Calculated properties

bixbyite In2O3 (Ia-3), Cd on In's site, charge 0, spin 1/2, on the In site with 6 O at a mean 2.19 Å, about C2 symmetry, nucleus: In with 6 O at 2.13 to 2.20 Å, 4.14 Å from the atom with the most spin, mean of 2 alike by PBEsol on HSE06 geometries => quadrupole coupling eQVzz/h of ¹¹⁵In 147 MHz, net spin on the atom (in its Voronoi cell) -0.001 electrons